First-principles data

Compound; Space group; System; Method; Remark; Result
VSnPt2S8; P3m1; -; rev-vdW-DF2; -; mean atomic volume 19.3 Å3/atom
Ag3Al5; #8; -2% biaxial strain in the (001) plane; DFT (LDA); -; DOS within ~0.2 eV of EF 0.257 states/eV per atom
CoCu6Al7; #10; -0.75% biaxial strain in the (001) plane; DFT-r2SCAN; -; "energy relative to the unstrained structure 0.704 meV atom⁻¹; direction-averaged in-plane stress σip (positive for tension) -1.371 GPa"
BaMg2LaCo; #123; -; DFT-r2SCAN; -; mean atomic volume 28.7 Å3/atom
Cs4ZnCdSb2H2; #6; -1% uniaxial strain along [001]; DFT-PBEsol; -; "energy relative to the unstrained structure 0.161 meV atom⁻¹; σ_uniaxial (tensile > 0) -0.118 GPa"
LaCoH6; #166; -; BLYP; -; E_form -0.37 eV/atom
AuCuZn2; #59; -1.6% biaxial strain in the (001) plane; vdW-DF3-opt1; -; DOS within ~0.2 eV of EF 0.282 states/eV per atom
Ga2B4As3Sb3; #156; -; DFT-r2SCAN; -; "lattice constant a 3.758 angstrom; lattice parameter c 18.57 angstrom; D_calc 5.650 g/cc; average nearest-neighbor distance 2.233 angstrom"
TiVMn4; #164; on the lattice of TiNbMn4; HSE03; -; theoretical VBM–CBM gap 0.00 eV
Ru3Cu2Al5; #10; -; DFT (LDA); doubtful: it includes the strain energy of another functional's geometry; E_form -0.56 eV/atom
MgSnZnSe3; P3m1; -; TM; doubtful: the cell isn't fully relaxed; mean atomic volume 21.6 Å3/atom
NaAl2S3I; Cm; on the lattice of AgAl2S3I; DFT-HSE06; -; theoretical VBM–CBM gap 3.24 eV
NpPt2; #227; -; DFT-HSE06; -; net magnetic moment μ 1.35 μB per atom
LiO2I; #63; -; HSE06+D3(BJ); -; mean atomic volume 15.2 Å3/atom
Sr2PdCd; P4/mmm; -; DFT-HSE06; -; mean atomic volume 29.7 Å3/atom
BaSrScRuO6; #216; -; DFT-HSE06; not the ground state; bulk modulus 167 GPa
AlB2N3; #12; at 1.5 GPa; rev-vdW-DF2; doubtful; hole conductivity effective mass (directional harmonic mean) 1.025 m_e
CdHgZn3Se5; #44; +3% biaxial strain in the (001) plane; PBEsol+D3; -; me* 0.05 m_e
Pd4CuAg; C2/m; -; DFT-PBEsol; -; mean atomic volume 14.5 Å3/atom
Hf2ZrNi4Si4; #71; +2% uniaxial strain along [001]; DFT-PBEsol; -; "DOS within ~0.4 eV of EF 0.394 states/eV per atom; energy relative to the unstrained structure 5.510 meV atom⁻¹; σ_uniaxial (tensile > 0) 6.062 GPa"
Pb5CdSn2S8; #8; on the lattice of Pb5CdSn2Se8; N12; -; theoretical VBM–CBM gap 1.26 eV
Sr3PbS4; #123; -; DFT-PBEsol; -; "D_calc 4.692 g/cc; average nearest-neighbor distance 2.970 angstrom; lattice constant a 4.212 angstrom; lattice parameter c 11.94 angstrom; ⟨dNN⟩ (Pb site, 6-fold coordination) 2.979 angstrom"
ScCr2Ge2; I4/mmm; -0.5% biaxial strain in the (001) plane; DFT-PBEsol; -; mean atomic volume 15.5 Å3/atom
Ti2Co4CuRh; P4/mmm; -; PET-OMat-S (machine-learned potential); -; mean atomic volume 12.1 Å3/atom
Fe5PtNi6; #71; -; TM; -; net magnetic moment μ 1.51 μB per atom
Pb4GeS5; #79; -; r2SCAN+rVV10; -; "photon energy at which the absorption coefficient reaches 10 μm⁻¹ 1.680 eV; reflectance R at λ = 589 nm 44.66 %; index of refraction at 589 nm 4.769; imaginary part of the refractive index at 589 nm 1.091; index of refraction at 193 nm 0.994; imaginary part of the refractive index at 193 nm 1.865"
SrCd3Al2; #191; on the lattice of SrAg3Al2; DFT-PBEsol; -; bulk modulus 92 GPa
In2GaAl2As5; #119; on the lattice of In2GaAl2Sb5; B3LYP; -; theoretical VBM–CBM gap 0.37 eV
dimanganese boride; #140; at 8 GPa; vdW-DF-cx; -; DOS within ~0.2 eV of EF 0.785 states/eV per atom
PtNiSi2; #6; +0.8% biaxial strain in the (001) plane; DFT-r2SCAN; -; "lattice constant a 5.401 angstrom; cell parameter along the b axis 3.490 angstrom; lattice parameter c 11.57 angstrom; D_calc 9.441 g/cc; average nearest-neighbor distance 2.333 angstrom; shortest Ni–neighbor distance in the first coordination shell 2.259 angstrom"
ZrCoGe; #62; +2% uniaxial strain along [010], other dimensions held; HISS; -; theoretical VBM–CBM gap 0.00 eV
Mg4HgS2Te3; #8; on the lattice of Cd4HgS2Te3; DFT-PBEsol; -; hole conductivity effective mass (directional harmonic mean) 0.600 m_e